Simulation summary

LiGe₃N₄ (space group Imm2) by r2SCAN+rVV10 with the gap of HSE06, with independent particles -> film k at 193 nm 0.88, film RI at 193 nm 2.41
CuTaO₃ (space group R-3c) by r2SCAN+U with the gap of HSE06, with independent particles -> film k at 193 nm 0.97, film RI at 193 nm 2.56
La₃BiPd₄O₁₀ (space group Pm) by r2SCAN with the gap of HSE06, with independent particles -> film k at 193 nm 1.17, film RI at 193 nm 2.39
Y₂Ag₇O₂Br₇Cl₂ (space group I4/mmm) by r2SCAN with the gap of HSE06, with independent particles -> film k at 193 nm 1.10, film RI at 193 nm 2.08
stibiotantalite (TaSbO₄) by r2SCAN+rVV10 with the gap of HSE06, with independent particles -> film k at 193 nm 1.45, film RI at 193 nm 2.49
TaCuSi (space group P-62m) by r2SCAN, with independent particles -> film k at 193 nm 2.18, film RI at 193 nm 2.16, thickness for OD 3 at 193 nm 48 nm
GeSb₂Se₄ (space group R3m) by r2SCAN+rVV10 with the gap of HSE06, with independent particles -> film k at 193 nm 1.66, film RI at 193 nm 1.19
Ga₂Al₃SeI₉ (space group P1) by r2SCAN with the gap of HSE06, with independent particles -> film k at 193 nm 1.27, film RI at 193 nm 2.21
Zn₅CrSn₅N₁₂ (space group Pc) by r2SCAN with the gap of HSE06, with independent particles -> film k at 193 nm 1.23, film RI at 193 nm 2.21
Sb₈O₈BrCl₃F₄ (space group P1) by r2SCAN+rVV10 with the gap of HSE06, with independent particles -> film k at 193 nm 1.22, film RI at 193 nm 2.21
Pd₆O₃BrCl₅ (space group I-4m2) by r2SCAN with the gap of HSE06, with independent particles -> film k at 193 nm 1.18, film RI at 193 nm 2.18
Zn₂TiSnN₄ (space group Pmn2₁) by r2SCAN+rVV10 with the gap of HSE06, with independent particles -> film k at 193 nm 2.00, film RI at 193 nm 2.66
AsP (space group R3m) by r2SCAN, with independent particles -> film k at 193 nm 2.79, film RI at 193 nm 1.21
Co2Al2Si (space group P-3m1) by r2SCAN, with independent particles -> film k at 193 nm 2.44, film RI at 193 nm 1.74, thickness for OD 3 at 193 nm 44 nm
Lu₂Ir₅InB₂ (space group P4/mbm) by r2SCAN, with independent particles -> film k at 193 nm 2.11, film RI at 193 nm 2.38, thickness for OD 3 at 193 nm 49 nm
DyZrHg₂ (space group Fm-3m) by r2SCAN, with independent particles -> film k at 193 nm 1.83, film RI at 193 nm 1.38, thickness for OD 3 at 193 nm 60 nm
copper titanate (space group Ibca) by r2SCAN+U with the gap of HSE06, with independent particles -> film k at 193 nm 1.17, film RI at 193 nm 2.12
iron mononitride (space group F-43m) by r2SCAN with the gap of HSE06, with independent particles -> film k at 193 nm 1.91, film RI at 193 nm 1.25
Cu₂MgTi₂Ta₂O₁₂ (space group Pnnn) by r2SCAN+U with the gap of HSE06, with independent particles -> film k at 193 nm 1.09, film RI at 193 nm 2.25
Ca3MoN3 (space group P63/m) by r2SCAN, with independent particles -> film k at 193 nm 1.25, film RI at 193 nm 1.63
GaNbO4 (space group P2/c) by r2SCAN with the gap of HSE06, with independent particles -> film k at 193 nm 1.42, film RI at 193 nm 2.67
Pd12O6BrCl11 (space group P21) by r2SCAN with the gap of HSE06, with independent particles -> film k at 193 nm 1.15, film RI at 193 nm 2.15
TiTa2B3 (space group Cmcm) by r2SCAN+D4, with independent particles -> film k at 193 nm 2.14, film RI at 193 nm 2.05
Hf₄C₂NCl₂ (space group P-3m1) by r2SCAN+D4, with independent particles -> film k at 193 nm 1.19, film RI at 193 nm 2.49